Simulation summary

When Si3GeTe4I4 in P1 is calculated with rVV10 (remark: without LO-TO splitting), the maximum zone-center phonon frequency (no LO-TO splitting) is 450 cm^-1.

We ran HSE06 on ordered Ga₀.₅In₀.₅S in R3m, no. 160 (using the ScInS₂ cell parameters) (remark: doubtful: a control may not isolate what it is meant to, or may not be quite as described) and found that its computed smallest valence-to-conduction band gap at the same k-point is 1.643 eV.

When AgAlSeS in I2₁2₁2₁, no. 24 is calculated with LDA (remark: doubtful), the hole effective mass (harmonic mean over directions) is 0.506 m0.

We ran WC on Ga4N2PAs in Pm and found that its electronic DOS in a window of about ±0.2 eV centered on the Fermi energy is 0.108 states/eV per atom.

When HfSeTe in P3m1 is calculated with optB88-vdW (remark: without LO-TO splitting), the maximum zone-center phonon frequency (no LO-TO splitting) is 190 cm^-1.

When barium disilicide in I4₁/amd, no. 141 is calculated with PBEsol+SOC, the electronic DOS in a window of about ±0.2 eV centered on the Fermi energy is 0.313 states/eV per atom.

We ran r²SCAN+D3(BJ) on Y4TeSe3At4 in Cm (remark: doubtful: two programs disagree under rVV10) and found that its ⟨dNN⟩ is 2.989 Å, its unit-cell parameter a is 23.09 Å, its b-axis lattice constant is 4.630 Å, its unit-cell parameter c is 8.117 Å and its mean separation ⟨d⟩ between yttrium and its 4 closest neighbors is 2.899 Å.

When LaZnSi in P6̄m2, no. 187 is calculated with r2SCAN, the volume is 23 Å^3/atom.